Computed values

Compound & Case & Method & Remark & Activation barrier (from the adsorbed state) [eV] & Transition-state energy (relative to the separated reactants) [eV] & Reverse barrier (from the adsorbed products) [eV] & Overall barrier (largest rise from any state to a later one, desorption included) [eV] \\
\hline
Si(111), with one H on each top Si atom & etch step (*Si)3Si• + HBr(g) → (*Si)3SiBr + H(g) (the dangling bond taking Br from HBr), 1.15 nm² cell & r²SCAN+rVV10 & this method missed its lab check on barriers; semilocal DFT tends to lower or remove radicals' barriers & 0.51 & 0.21 & 0.04 & 0.51 \\